First-principles data

Formula; Symmetry; System; Theory; Result; experiment
Th2Sb2AsSe; P4mm; -; PBEsol; "intrinsic (phonon-limited) resistivity along the easy transport direction at 300 K 8.12 μΩ cm; resistivity anisotropy ρ_max/ρ_min 94.38; electron-phonon resistivity at 77 K in the Ziman approximation 2.16 μΩ cm; relative temperature coefficient of the electron-phonon resistivity, d(ln ρ)/dT, at 300 K 0.35 % per K; electron momentum relaxation time at 300 K (Drude model) 17.3 fs; PBEsol plasma energy 4.83 eV"; -
RbBiF4; P21; -; HSE06 with spin-orbit coupling; "fraction of the CBM spin texture along a single axis (HSE06) 100 %; HSE06 spin-splitting energy ΔE at the CBM 398 meV; energy gap Eg from the HSE06 hybrid functional with spin–orbit interaction 4.70 eV; HSE06 VB-edge uniaxial spin fraction 58 %; HSE06 spin splitting at the valence band maximum 3 meV; Rashba spin-orbit coupling parameter at the bottom of the conduction band in HSE06 1.60 eV Å"; -
TlAu(SeO4)2; C2/m; -; r²SCAN; "pressure derivative of the average refractive index (dn/dP) 47.28 10⁻³ per GPa; max. stress optical coefficient (SOC) 42 per TPa; maximum M2 (longitudinal acoustic mode) 154.29 10⁻¹⁵ s³/kg; Brillouin figure (n⁷p²/ρv)_max 1117.3 10⁻⁹ m² s/kg"; -
Ca2P2Se6; P21/c; -; HSE06; theoretical VBM–CBM gap 3.19 eV; -
Li2OsSi; F-43m; -; r²SCAN; mean atomic volume 12.1 Å³ per atom; -
D022 VAl3; I4/mmm; -; r²SCAN, from the Fermi surface; mean plasma frequency 1.16 eV; -
Y2NiSb4; P-4m2; -; r²SCAN+rVV10; "mass per unit volume 6.97 g/cm^3; energy relative to competing phases 33 meV/atom; E_coh per atom 4.40 eV per atom; total DOS at the Fermi energy 0.41 per eV per atom"; -
Rb2BeSiO4; Cmc21; -; r²SCAN; mean atomic volume 14.8 Å³ per atom; -
Ni3ZnInS2; R-3m; -; r²SCAN; formation energy per atom -0.43 eV per atom; -
LiPdAl2; Fm-3m; -; r²SCAN; formation energy per atom -0.65 eV per atom; -
BaHgSe2; Pnma; -; r²SCAN+rVV10; electron band mass 0.25 m0; -
CsHBr2; Pnma; -; the Bethe-Salpeter equation (on r²SCAN's bands); "ΔEST 762.9 meV; lowest singlet exciton binding energy from the Bethe–Salpeter equation 1.132 eV; E(first non-dark singlet) − E(S1) 5 meV"; -
K2PtAs2; Cmcm; -; r²SCAN+rVV10; formation energy per atom -0.42 eV per atom; -
NaPtGa2; Fm-3m; -; PBEsol with the coupling to phonons; linear specific heat coefficient 3.59 mJ/(mol K²); -
NbWO2Cl4; Cm; -; r²SCAN+rVV10; "mass per unit volume 4.81 g/cm^3; energy relative to competing phases -14 meV/atom; E_coh per atom 5.10 eV per atom; total DOS at the Fermi energy 0.18 per eV per atom"; -
CaCd2Ge2; I4/mmm; -; r²SCAN+rVV10; formation energy per atom -0.29 eV per atom; -
SrMg2As2; P-3m1; temperature: 300, grain: 50, mass of: Mg, mass: 65.4; Boltzmann equation in r²SCAN, with Mg's mass set to 65.4; "Tr(κph)/3 at T = 300 K from the phonon Boltzmann equation at the r2SCAN level, with one atomic species assigned a different mass 5.51 W m-1 K-1; lattice thermal conductivity along the most conductive direction at 300 K (BTE, r2SCAN, atomic mass of one element changed) 5.78 W m-1 K-1; lattice thermal conductivity along the least conductive direction at 300 K (BTE, r2SCAN, one element's atomic mass modified) 4.95 W m-1 K-1; κL,max/κL,min at 300 K (r²SCAN, BTE, mass of one element modified) 1.17; isotopically pure average lattice thermal conductivity at 300 K (r2SCAN, BTE, one element's mass changed) 5.66 W m-1 K-1; mean relative phonon linewidth at 300 K (BTE, r2SCAN, one element's mass changed) 1.0 %"; -
LiCa2CuP2; Pnma; -; HSE06; theoretical Eg (direct) 1.37 eV; -
Hg3ZrTe2Br6; C2/c; -; r²SCAN+rVV10; formation energy per atom -0.92 eV per atom; -
CaAg2Sn2Te4; R-3m; -; PBE; mean atomic volume 30.5 Å³ per atom; -
Li4CdP2; R3m; -; r²SCAN+rVV10; formation energy per atom -0.68 eV per atom; -
CsI4; P21/c; -; r²SCAN+rVV10; formation energy per atom -0.77 eV per atom; -
NaTaO3; R3c; -; r²SCAN+rVV10; "mass per unit volume 7.14 g/cm^3; energy relative to competing phases -54 meV/atom; E_coh per atom 6.54 eV per atom"; NaTaO3 (perovskite type, Pnma): density 7.119 g/cm³ (X-ray cell volume)
PbSi3O8; Immm; -; PBE0; theoretical VBM–CBM gap 4.85 eV; -
RbGaGe2O6; Fdd2; -; r²SCAN; formation energy per atom -1.88 eV per atom; -
NaBaHg2F5; I4/mcm; -; HSE06; theoretical VBM–CBM gap 2.40 eV; -
BaZn2Ge2; I4/mmm; -; r²SCAN, from the optical spectrum; plasma frequency ωp of the free electrons 3.42 eV; -
SrPtSb-type BaPtAs; -; -; anisotropic Eliashberg theory in PBEsol, with spin-orbit coupling; superconducting critical temperature from the anisotropic Eliashberg equations with spin-orbit interaction 5.7 K; -
CsHg2Bi2; I4/mmm; -; r²SCAN; theoretical VBM–CBM gap 0.00 eV; -
Pd2AgH2; I4/mmm; -; r²SCAN; "mass per unit volume 10.25 g/cm^3; energy relative to competing phases 25 meV/atom; total DOS at the Fermi energy 0.17 per eV per atom"; -
K3BN2; Pnnm; -; r²SCAN+rVV10; mean atomic volume 18.4 Å³ per atom; -
Li4Ni3Ti2O9; C2/m; -; derived from harmonic phonons (r²SCAN+U, with PBEsol+U's Born charges); harmonic volumetric phonon heat capacity ρc_v at 298 K calculated with r²SCAN+U 3.59 MJ/(m³·K); -